Calculated properties

rev-vdW-DF2 run on HCOOH* dissociation into CHOH* + O* on the Ir(111) surface at an acac coverage of 3.1 nm⁻², 1.61 nm² cell, acac: acetylacetonate (remark: this method missed its lab check on clean surfaces' barriers; the layer has a lower arrangement that the search missed; counts from the reactant's rearranged layer; the top may be too high, as its layer is in a higher form than the reactant's; the search may have missed a lower arrangement of the layer; it binds differently on the clean surface; the clean surface's cell may differ in width) finished: ΔE_TS relative to the clean surface (gas-phase reference for both) = 0.93 eV